{"formula": "La substituting for Hf at the 180° domain wall on (010) in ferroelectric orthorhombic (Pca2_1) Hf0.5Zr0.5O2", "case": "tetragonal pattern preserved, polar layers aligned, layered cation ordering alternating along c, charge state -1, defect at (0, 0, 0) in the nonpolar parent cell, one defect per 53 Å² of wall area", "xc": "r2SCAN+rVV10", "shortest bond length of La at its most favourable position at the domain wall [angstrom]": 2.28, "Bader atomic charge of La in the minimum-energy configuration at the domain wall [e]": 2.15, "minimum La bond length in the lower-energy domain [angstrom]": 2.23, "q_Bader(La) in the preferred domain [e]": 2.14}
{"formula": "La substituting for Hf at the 180° domain wall on (010) in ferroelectric orthorhombic (Pca2_1) HfO2", "case": "with the tetragonal pattern kept and the polar layers in register, at -1% biaxial strain across the polar axis, charge -1, defect at (0, 0, 0) of the non-polar parent's cell, one defect per 53 Å² of wall", "xc": "r2SCAN+rVV10", "shortest bond length of La at its most favourable position at the domain wall [angstrom]": 2.22, "Bader atomic charge of La in the minimum-energy configuration at the domain wall [e]": 2.14, "minimum La bond length in the lower-energy domain [angstrom]": 2.21, "q_Bader(La) in the preferred domain [e]": 2.14}